Simulation summary

[r2SCAN+D3(BJ)-ATM+SOC] Sr2SbAsH2 (space group Pm): energy of mixing ΔE_mix (reference states: SrAsH and SrSbH, both in space group P21/m) = 20.66 meV/atom